Calculated properties

[HSE06] Cd3ZnTe4 (Pmc21), (110) surface, 8.6 Å film: electron affinity = 3.54 eV
[optB86b-vdW] SrO2 (Cmcm), Bi substituting for Sr, 1 in 12: net magnetic moment of the simulation cell (spin only) = 1 Bohr magnetons, maximum spin magnetic moment on a single atom = 0.261 Bohr magnetons
[BEEF-vdW] La2Pd4Ge3As (P4mm), neutral Ge vacancy (site 3 of 3), 30-atom cell, from the pure elements (remark: doubtful: it includes the strain energy of another functional's geometry): defect formation energy = 1.49 eV
[HISS] Mg3Ga intermetallic, thin (111)-oriented layer, thickness t ≈ 12 Å (remark: doubtful): average DOS within approximately ±0.2 eV of the Fermi level = 0.320 states/eV per atom
[r2SCAN+D3(BJ)-ATM] VIr2 intermetallic (I41/amd), (001) facet, 5.8 Å thick: average DOS within approximately ±0.2 eV of the Fermi level = 1.210 states/eV per atom, spin polarization near EF = 31.54 %, maximum spin magnetic moment on a single atom = 1.281 Bohr magnetons
[ωB97X] SrZrO3 (Pnma): calculated maximum gap around the Fermi energy = 10.53 eV, calculated energy gap between occupied and unoccupied states = 10.53 eV
[PBEsol+DMFT] cobalt nickel selenide (Co5NiSe8) (I-4m2), V_{Co}⁰ center (4-fold site), 28-atom host supercell: largest paramagnetic-state d-shell local moment at long times = 0.466 Bohr magnetons, largest instantaneous d-shell moment m_inst = 1.539 Bohr magnetons
[vdW-DF] Cu7Zn intermetallic (Fm-3m), V_{Cu}⁰ center (next to 12 Cu), 32-atom host supercell: average DOS within approximately ±0.4 eV of the Fermi level = 0.291 states/eV per atom
[HSE06] rh-diindium trioxide: cell length a = 5.500 Å, length of lattice vector c = 14.59 Å, volumetric mass density = 7.239 g/cm³, mean nearest-neighbour distance = 2.128 Å, shortest interatomic distance = 2.128 Å [lab value: a = 5.49, c = 14.52 Å (corundum type), density 7.311 g/cm³ (hexagonal)]
[PBEsol] MnPt2Ni9 intermetallic (P-3m1), (0001) facet, 18.6 Å thick: γ_surf = 1.97 J m-2
[HSE06] MgCo4Ga3 (R-3m), (11-20) surface, 4.0 Å film: magnetic moment per atom = 0.93 μ_B/atom
[MS-PBEl] Mg4Co intermetallic (C2/c), Fe_{Co} center, substitution level 1/6: average DOS within approximately ±0.4 eV of the Fermi level = 0.440 states/eV per atom, spin polarization near EF = -20.94 %, net magnetic moment of the simulation cell (spin only) = 7.954 Bohr magnetons, maximum spin magnetic moment on a single atom = 2.336 Bohr magnetons